Computed values

Compound & Symmetry & System & Theory & Remark & Result \\
\hline
TiSi$_2$ & Cmcm & unsupported (010) film with a thickness of 4.28 nm, made, 31 atomic planes, Si termination top and bottom, bulk-truncated d$_{12}$(Si–Ti) = 1.99 Å, 300 K, I ∥ [001] & DFT-r2SCAN & not checked against measurements & ballistic conductance per width G/W at -0.2 eV relative to the Fermi level 23.2 G₀/nm; ballistic conductance per width G/W at -0.1 eV relative to the Fermi level 22.7 G₀/nm; ballistic conductance per width G/W at +0.1 eV relative to the Fermi level 22.0 G₀/nm; ballistic conductance per width G/W at +0.2 eV relative to the Fermi level 22.0 G₀/nm \\
ZrN & Fm$\bar{3}$m & unsupported (100) film with a thickness of 0.23 nm, made, 1 monolayer, 300 K, transport along [011] & DFT-r2SCAN & not checked against measurements; magnetic here, unlike the bulk, perhaps spuriously; functionals differ widely on its moments; another spin state competes & ballistic conductance per width G/W at -0.2 eV relative to the Fermi level 2.09 G₀/nm; ballistic conductance per width G/W at -0.1 eV relative to the Fermi level 2.02 G₀/nm; ballistic conductance per width G/W at +0.1 eV relative to the Fermi level 2.34 G₀/nm; ballistic conductance per width G/W at +0.2 eV relative to the Fermi level 2.42 G₀/nm \\
Al$_3$Hf & I4/mmm & unsupported (112) film with a thickness of 2.35 nm, made, D0_22, 10 atomic layers thick, T = 300 K, transport along [11$\bar{1}$] & PBEsol on rescaled r2SCAN geometries & not checked against measurements & ballistic conductance normalised to width 10.3 G₀/nm; specific ballistic conductance G$_b$/A 0.340 ×10¹⁵ S/m²; bulk-normalized ballistic conductance per area 0.701; electrical conductivity normalized to the bulk value for the same constant relaxation time 0.419 \\
Pt$_2$Si & I4/mmm & unsupported (001) film with a thickness of 0.4 nm, made, thickness 3 atomic layers, two Si-terminated surfaces, T = 300 K, I ∥ [110] & PBEsol + non-self-consistent spin-orbit coupling on rescaled r2SCAN geometries & not checked against measurements & ballistic conductance per width G/W at -0.2 eV relative to the Fermi level 1.94 G₀/nm; ballistic conductance per width G/W at -0.1 eV relative to the Fermi level 1.47 G₀/nm; ballistic conductance per width G/W at +0.1 eV relative to the Fermi level 1.59 G₀/nm; ballistic conductance per width G/W at +0.2 eV relative to the Fermi level 1.34 G₀/nm \\
PdSi & Pnma & unsupported (010) film with a thickness of 0.69 nm, made, at 300 K, for charge transport in the [001] direction in a slab of 4 atomic planes & PBEsol + non-self-consistent spin-orbit coupling on rescaled r2SCAN geometries & not checked against measurements & ballistic conductance normalised to width 3.37 G₀/nm; specific ballistic conductance G$_b$/A 0.381 ×10¹⁵ S/m²; bulk-normalized ballistic conductance per area 0.824; electrical conductivity normalized to the bulk value for the same constant relaxation time 0.562 \\
TaAs & I41md & free-standing 1.17 nm thick (001) film, 8 atomic layers, unlike faces with the top one Ta-terminated, with 8.4 O atoms/nm² adsorbed in an ordered layer on the top face, 300 K, current along the more conductive in-plane <100> axis & DFT-r2SCAN & not checked against measurements & ballistic conductance per width G/W at -0.2 eV relative to the Fermi level 6.26 G₀/nm; ballistic conductance per width G/W at -0.1 eV relative to the Fermi level 5.28 G₀/nm; ballistic conductance per width G/W at +0.1 eV relative to the Fermi level 3.84 G₀/nm; ballistic conductance per width G/W at +0.2 eV relative to the Fermi level 3.55 G₀/nm \\
Al3Ir & P63/mmc & free-standing 0.21 nm thick (11-20) film, 1 atomic layer, 300 K, current along [1-100] & DFT-r2SCAN & not checked against measurements; partly reconstructed from the ideal cut & ballistic conductance normalised to width 2.56 G₀/nm; specific ballistic conductance G$_b$/A 0.929 ×10¹⁵ S/m²; bulk-normalized ballistic conductance per area 3.97; electrical conductivity normalized to the bulk value for the same constant relaxation time 3.68 \\
HfN & Fm$\bar{3}$m & unsupported (111) film with a thickness of 1.69 nm, made, thickness 13 atomic layers, two Hf-terminated surfaces, T = 300 K, I ∥ [10$\bar{1}$] & RPBE on rescaled r2SCAN geometries & not checked against measurements; functionals differ widely on its moments; another spin state competes & ballistic conductance normalised to width 14.1 G₀/nm; specific ballistic conductance G$_b$/A 0.639 ×10¹⁵ S/m²; bulk-normalized ballistic conductance per area 0.565; electrical conductivity normalized to the bulk value for the same constant relaxation time 0.292; relative contribution of the majority spin channel to the total ballistic conductance 44 % \\
OsAl & Pm$\bar{3}$m & unsupported (110) film with a thickness of 2.97 nm, made, at 300 K, for charge transport in the [1$\bar{1}$0] direction in a slab of 14 atomic planes & PBEsol on rescaled r2SCAN geometries & not checked against measurements & ballistic conductance per width G/W at -0.2 eV relative to the Fermi level 38.8 G₀/nm; ballistic conductance per width G/W at -0.1 eV relative to the Fermi level 38.2 G₀/nm; ballistic conductance per width G/W at +0.1 eV relative to the Fermi level 35.9 G₀/nm; ballistic conductance per width G/W at +0.2 eV relative to the Fermi level 33.1 G₀/nm \\
ZrSi$_2$ & Cmcm & unsupported (010) film with a thickness of 3.22 nm, made, 21 atomic planes, Si termination top and bottom, bulk-truncated d$_{12}$(Si–Zr) = 2.14 Å, 300 K, I ∥ [001] & PBEsol + non-self-consistent spin-orbit coupling on rescaled r2SCAN geometries & not checked against measurements & ballistic conductance normalised to width 16.1 G₀/nm; specific ballistic conductance G$_b$/A 0.390 ×10¹⁵ S/m²; bulk-normalized ballistic conductance per area 1.04; electrical conductivity normalized to the bulk value for the same constant relaxation time 0.899 \\
NbAs & I4$_1$md & unsupported (001) film with a thickness of 2.95 nm, made, 20 atomic layers thick, inequivalent surfaces, Nb-terminated top covered by an ordered nitrogen overlayer at 8.3 atoms nm⁻², T = 300 K, current ∥ the more conductive in-plane ⟨100⟩ axis & RPBE on rescaled r2SCAN geometries & not checked against measurements & ballistic conductance per width G/W at -0.2 eV relative to the Fermi level 12.6 G₀/nm; ballistic conductance per width G/W at -0.1 eV relative to the Fermi level 11.9 G₀/nm; ballistic conductance per width G/W at +0.1 eV relative to the Fermi level 6.10 G₀/nm; ballistic conductance per width G/W at +0.2 eV relative to the Fermi level 6.34 G₀/nm \\
W$_2$N & I4$_1$/amd & unsupported (101) film with a thickness of 0.38 nm, made, 6-atomic-layer slab, W-terminated on both sides, each cut 0.94 Å above the next N/W layer, transport along [010] at 300 K & RPBE on rescaled r2SCAN geometries & not checked against measurements & ballistic conductance per width G/W at -0.2 eV relative to the Fermi level 3.19 G₀/nm; ballistic conductance per width G/W at -0.1 eV relative to the Fermi level 2.97 G₀/nm; ballistic conductance per width G/W at +0.1 eV relative to the Fermi level 3.45 G₀/nm; ballistic conductance per width G/W at +0.2 eV relative to the Fermi level 3.37 G₀/nm \\
ScAl & Pm$\bar{3}$m & unsupported (100) film with a thickness of 1.18 nm, made, thickness 7 atomic layers, two Al-terminated surfaces, T = 300 K, I ∥ [011] & DFT-r2SCAN & not checked against measurements & ballistic conductance per width G/W at -0.2 eV relative to the Fermi level 7.08 G₀/nm; ballistic conductance per width G/W at -0.1 eV relative to the Fermi level 6.50 G₀/nm; ballistic conductance per width G/W at +0.1 eV relative to the Fermi level 5.80 G₀/nm; ballistic conductance per width G/W at +0.2 eV relative to the Fermi level 5.76 G₀/nm \\
Ta$_2$Si & I4/mcm & unsupported (100) film with a thickness of 0.41 nm, made, thickness 4 atomic layers, two Si-terminated surfaces, T = 300 K, I ∥ [010] & PBEsol + non-self-consistent spin-orbit coupling on rescaled r2SCAN geometries & not checked against measurements & ballistic conductance per width G/W at -0.2 eV relative to the Fermi level 3.01 G₀/nm; ballistic conductance per width G/W at -0.1 eV relative to the Fermi level 2.45 G₀/nm; ballistic conductance per width G/W at +0.1 eV relative to the Fermi level 2.89 G₀/nm; ballistic conductance per width G/W at +0.2 eV relative to the Fermi level 3.59 G₀/nm \\
NbSi$_2$ & P6$_2$22 & unsupported (10$\bar{1}$0) film with a thickness of 1.62 nm, made, 23 atomic planes thick, silicon outermost on each side, initially 0.66 Å from the silicon plane beneath, conduction along [0001] at 300 K & DFT-r2SCAN & not checked against measurements & ballistic conductance normalised to width 5.73 G₀/nm; specific ballistic conductance G$_b$/A 0.275 ×10¹⁵ S/m²; bulk-normalized ballistic conductance per area 0.812; electrical conductivity normalized to the bulk value for the same constant relaxation time 0.305 \\
NiSi & Pnma & unsupported (001) film with a thickness of 1.11 nm, made, conduction along [100] at 300 K, slab of 16 atomic layers cleaved to leave Si 0.59 Å above the underlying Ni plane on each face, ordered array of 5.9 F adatoms per nm² on the upper face & RPBE on rescaled r2SCAN geometries & not checked against measurements & ballistic conductance per width G/W at -0.2 eV relative to the Fermi level 5.43 G₀/nm; ballistic conductance per width G/W at -0.1 eV relative to the Fermi level 5.99 G₀/nm; ballistic conductance per width G/W at +0.1 eV relative to the Fermi level 6.62 G₀/nm; ballistic conductance per width G/W at +0.2 eV relative to the Fermi level 6.47 G₀/nm \\
Pd2Al3 & P-3m1 & free-standing 0.42 nm thick (11-20) film, 2 atomic layers, 300 K, current along [0001] & PBEsol + non-self-consistent spin-orbit coupling on rescaled r2SCAN geometries & not checked against measurements & ballistic conductance per width G/W at -0.2 eV relative to the Fermi level 4.86 G₀/nm; ballistic conductance per width G/W at -0.1 eV relative to the Fermi level 5.38 G₀/nm; ballistic conductance per width G/W at +0.1 eV relative to the Fermi level 4.77 G₀/nm; ballistic conductance per width G/W at +0.2 eV relative to the Fermi level 4.16 G₀/nm \\
Al$_3$Zr & I4/mmm & unsupported (001) film with a thickness of 1.08 nm, made, D0₂₃, 7 layers, double-sided Al termination with the cleavage plane 2.14 Å above the next Al/Zr layer, 300 K, conduction along [010] & RPBE on rescaled r2SCAN geometries & not checked against measurements & ballistic conductance per width G/W at -0.2 eV relative to the Fermi level 8.39 G₀/nm; ballistic conductance per width G/W at -0.1 eV relative to the Fermi level 8.55 G₀/nm; ballistic conductance per width G/W at +0.1 eV relative to the Fermi level 7.18 G₀/nm; ballistic conductance per width G/W at +0.2 eV relative to the Fermi level 7.20 G₀/nm \\
PtAl & P213 & free-standing 4.88 nm thick (100) film, 40 atomic layers, both faces Al/Pt-terminated and cut 0.92 Å above the next Al/Pt layer, 300 K, current along the less conductive in-plane <100> axis & RPBE on rescaled r2SCAN geometries & not checked against measurements & ballistic conductance per width G/W at -0.2 eV relative to the Fermi level 21.5 G₀/nm; ballistic conductance per width G/W at -0.1 eV relative to the Fermi level 15.7 G₀/nm; ballistic conductance per width G/W at +0.1 eV relative to the Fermi level 10.5 G₀/nm; ballistic conductance per width G/W at +0.2 eV relative to the Fermi level 10.6 G₀/nm \\
Mo & Im$\bar{3}$m & unsupported (110) film with a thickness of 4.91 nm, made, at 300 K, for charge transport in the [1$\bar{1}$$\bar{1}$] direction in a slab of 22 atomic planes & PBEsol + non-self-consistent spin-orbit coupling on rescaled r2SCAN geometries & not checked against measurements & ballistic conductance per width G/W at -0.2 eV relative to the Fermi level 75.7 G₀/nm; ballistic conductance per width G/W at -0.1 eV relative to the Fermi level 77.0 G₀/nm; ballistic conductance per width G/W at +0.1 eV relative to the Fermi level 84.2 G₀/nm; ballistic conductance per width G/W at +0.2 eV relative to the Fermi level 92.2 G₀/nm \\
CuAl2 & I4/mcm & free-standing 1.12 nm thick (101) film, 18 atomic layers, both faces Al-terminated and cut 0.34 Å above the next Cu layer, with 4.3 H atoms/nm² adsorbed in an ordered layer on the top face, 300 K, current along [1-1-1] & DFT-r2SCAN & not checked against measurements & ballistic conductance per width G/W at -0.2 eV relative to the Fermi level 7.80 G₀/nm; ballistic conductance per width G/W at -0.1 eV relative to the Fermi level 7.64 G₀/nm; ballistic conductance per width G/W at +0.1 eV relative to the Fermi level 6.52 G₀/nm; ballistic conductance per width G/W at +0.2 eV relative to the Fermi level 7.03 G₀/nm \\
Ir & Fm$\bar{3}$m & unsupported (100) film with a thickness of 5.01 nm, made, at 300 K, for charge transport in the [011] direction in a slab of 26 atomic planes & DFT-r2SCAN & not checked against measurements & ballistic conductance normalised to width 107 G₀/nm; specific ballistic conductance G$_b$/A 1.66 ×10¹⁵ S/m²; bulk-normalized ballistic conductance per area 0.826; electrical conductivity normalized to the bulk value for the same constant relaxation time 0.717 \\
TaC & Fm$\bar{3}$m & unsupported (100) film with a thickness of 2.23 nm, made, at 300 K, for charge transport in the [001] direction in a slab of 10 atomic planes & RPBE on rescaled r2SCAN geometries & not checked against measurements & ballistic conductance per width G/W at -0.2 eV relative to the Fermi level 23.6 G₀/nm; ballistic conductance per width G/W at -0.1 eV relative to the Fermi level 24.6 G₀/nm; ballistic conductance per width G/W at +0.1 eV relative to the Fermi level 26.8 G₀/nm; ballistic conductance per width G/W at +0.2 eV relative to the Fermi level 31.0 G₀/nm \\
Pt2Al3 & P-3m1 & free-standing 0.42 nm thick (01-12) film, 6 atomic layers, 300 K, current along [01-1-1] & PBEsol on rescaled r2SCAN geometries & not checked against measurements & ballistic conductance per width G/W at -0.2 eV relative to the Fermi level 2.63 G₀/nm; ballistic conductance per width G/W at -0.1 eV relative to the Fermi level 2.78 G₀/nm; ballistic conductance per width G/W at +0.1 eV relative to the Fermi level 3.00 G₀/nm; ballistic conductance per width G/W at +0.2 eV relative to the Fermi level 2.59 G₀/nm \\
Pt & Fm$\bar{3}$m & unsupported (111) film with a thickness of 0.68 nm, made, slab of 3 atomic layers, ordered Cl adlayer (7.5 atoms/nm²) on the top surface, 300 K, transport along [10$\bar{1}$] & PBEsol + non-self-consistent spin-orbit coupling & not checked against measurements; the adsorbed atoms are so close that they probably repel and overlap & ballistic conductance per width G/W at -0.2 eV relative to the Fermi level 11.7 G₀/nm; ballistic conductance per width G/W at -0.1 eV relative to the Fermi level 11.3 G₀/nm; ballistic conductance per width G/W at +0.1 eV relative to the Fermi level 11.1 G₀/nm; ballistic conductance per width G/W at +0.2 eV relative to the Fermi level 10.9 G₀/nm \\
Os & P6$_3$/mmc & unsupported (0001) film with a thickness of 1.08 nm, made, slab of 5 atomic layers, ordered H adlayer (7.7 atoms/nm²) on the top surface, 300 K, transport along [1$\bar{1}$00] & PBEsol on rescaled r2SCAN geometries & not checked against measurements & ballistic conductance normalised to width 20.2 G₀/nm; specific ballistic conductance G$_b$/A 1.45 ×10¹⁵ S/m²; bulk-normalized ballistic conductance per area 1.28; electrical conductivity normalized to the bulk value for the same constant relaxation time 0.906; ballistic conductance relative to the clean film along the same crystal direction 0.918 \\
Ti & P6$_3$/mmc & unsupported (0001) film with a thickness of 0.7 nm, made, at 300 K, for charge transport in the [11$\bar{2}$0] direction in a slab of 3 atomic planes & PBEsol on rescaled r2SCAN geometries & not checked against measurements; functionals differ widely on its moments & ballistic conductance normalised to width 10.4 G₀/nm; specific ballistic conductance G$_b$/A 1.17 ×10¹⁵ S/m²; bulk-normalized ballistic conductance per area 1.79; electrical conductivity normalized to the bulk value for the same constant relaxation time 1.61; relative contribution of the majority spin channel to the total ballistic conductance 44 % \\
Os2Al3 & I4/mmm & free-standing 3.09 nm thick (101) film, 51 atomic layers, both faces Al-terminated and cut 0.59 Å above the next Al layer, 300 K, current along [1-1-1] & PBEsol on rescaled r2SCAN geometries & not checked against measurements; functionals differ widely on its moments & ballistic conductance per width G/W at -0.2 eV relative to the Fermi level 11.0 G₀/nm; ballistic conductance per width G/W at -0.1 eV relative to the Fermi level 9.30 G₀/nm; ballistic conductance per width G/W at +0.1 eV relative to the Fermi level 8.25 G₀/nm; ballistic conductance per width G/W at +0.2 eV relative to the Fermi level 7.26 G₀/nm \\
HfSi$_2$ & Cmcm & unsupported (110) film with a thickness of 0.47 nm, made, 8 atomic planes thick, silicon outermost on each side, initially 0.38 Å from the silicon plane beneath, conduction along [001] at 300 K & RPBE on rescaled r2SCAN geometries & not checked against measurements & ballistic conductance per width G/W at -0.2 eV relative to the Fermi level 3.70 G₀/nm; ballistic conductance per width G/W at -0.1 eV relative to the Fermi level 3.99 G₀/nm; ballistic conductance per width G/W at +0.1 eV relative to the Fermi level 4.80 G₀/nm; ballistic conductance per width G/W at +0.2 eV relative to the Fermi level 5.23 G₀/nm \\
TaN & P$\bar{6}$m2 & unsupported (0001) film with a thickness of 3.03 nm, made, thickness 21 atomic layers, two Ta-terminated surfaces, T = 300 K, I ∥ [1$\bar{1}$00] & PBEsol on rescaled r2SCAN geometries & not checked against measurements; functionals differ widely on its moments & ballistic conductance normalised to width 9.55 G₀/nm; specific ballistic conductance G$_b$/A 0.245 ×10¹⁵ S/m²; bulk-normalized ballistic conductance per area 5.29; electrical conductivity normalized to the bulk value for the same constant relaxation time 4.89 \\
Re & P6$_3$/mmc & unsupported (10$\bar{1}$1) film with a thickness of 0.42 nm, made, 4 atomic layers thick, both Re surface layers 0.35 Å above the subsurface layer as cut, current in the [1$\bar{2}$10] direction at 300 K & RPBE on rescaled r2SCAN geometries & not checked against measurements & ballistic conductance normalised to width 7.27 G₀/nm; specific ballistic conductance G$_b$/A 1.33 ×10¹⁵ S/m²; bulk-normalized ballistic conductance per area 1.20; electrical conductivity normalized to the bulk value for the same constant relaxation time 0.828 \\
VSi$_2$ & P6$_2$22 & unsupported (10$\bar{1}$1) film with a thickness of 0.41 nm, made, 9 atomic planes thick, silicon outermost on each side, initially 0.60 Å from the silicon plane beneath, conduction along [1$\bar{2}$10] at 300 K & PBEsol on rescaled r2SCAN geometries & not checked against measurements; very sensitive to the Fermi level & ballistic conductance normalised to width 1.84 G₀/nm; specific ballistic conductance G$_b$/A 0.350 ×10¹⁵ S/m²; bulk-normalized ballistic conductance per area 0.814; electrical conductivity normalized to the bulk value for the same constant relaxation time 0.892; relative contribution of the majority spin channel to the total ballistic conductance 50 % \\